Simulation summary

When BaCa4Se5 (space group C2/m) is calculated with DFT-LDA (remark: doubtful: it includes the strain energy of another functional's geometry), the ΔHf is -2.04 eV atom⁻¹.
When the (100) surface of SrSeO3 (strontium selenite) (space group P21/m) (4.2 Å film) is calculated with r²SCAN, the ionisation energy is 5.72 eV.
When Nb4Co3IrPb4 (space group P-43m) is calculated with r²SCAN, the electron effective mass is 1.10 m0.
We ran r²SCAN+rVV10 on the neutral H vacancy in KBaCoH6 (space group F-43m) (36-atom cell, from the pure elements) and found that its ΔEf is 1.26 eV.
We ran rVV10 on CaMnCl4 (space group P2/m) (remark: doubtful) and found that its electron effective mass is 2.23 m0.
We ran TM on the neutral Cs vacancy in CsNiC2N2Cl (space group I4/mmm) (28-atom cell) and found that its cell spin magnetic moment is 3 μ_B and its max. atomic spin moment ms is 1.475 μ_B.
We ran r²SCAN on Ag at the Zr position in zircon (ZrSiO4) (1 in 6) and found that its a is 6.616 Å, its c-axis length is 6.053 Å, its mean distance between the dopant and its 8 nearest neighbours is 2.310 Å and its lattice volume change on a per-atom basis is 0.849 %.
When a neutral Cu interstitial defect in CsKMg2Sb2 (space group P4mm) (24-atom cell) is calculated with r²SCAN, the cell spin magnetic moment is 1 μ_B and the max. atomic spin moment ms is 0.125 μ_B.
When the (10-10) surface of Ti2C (dititanium carbide) (space group P-3m1) (10.5 Å film) is calculated with r²SCAN+rVV10, the density of states within about 0.2 eV of the Fermi energy is 1.010 states/eV per atom.
When Cd4SSe2Te(100) (space group I-42m) (6.1 Å film) is calculated with PET-OMAD-S (machine-learned potential), the surface energy γ is 0.31 J/m².
We ran r²SCAN on Rh at the Co position in Nb3Co (space group Pm-3n) (1 in 8) and found that its a is 5.070 Å, its mean distance between the dopant and its 12 nearest neighbours is 2.862 Å and its lattice volume change on a per-atom basis is 0.713 %.
When substitutional Cd (site 1 of 2) in S (sulfur) (space group P3221) (5.56% Cd) is calculated with evGW0@r²SCAN, the calculated largest gap near EF is 2.389 eV and the calculated HOMO-LUMO gap is 2.389 eV. In experiments on undoped S (native sulfur, Fddd), the band gap is 2.6 eV (approximate).